Experimentally, MnSeO4 (α, NiSO4 type, Cmcm) has an ordered moment of 4.76 μB (for Mn, 5 K, neutron diffraction). PBE gives MnSeO4 (space group Cmcm) (spins alternating (001) planes) a largest atomic spin magnetic moment of 4.011 μ_B and an energy difference ΔE with respect to the ferromagnetically initialised state of -43.86 meV per Mn atom.

r2SCAN gives orthorhombic In1 Pt2 Sb1 (space group Pmn21, orthorhombic) (on the lattice of Pt2InAs) an electronic density of states near the Fermi level (within about 0.2 eV) of 0.290 states/eV per atom.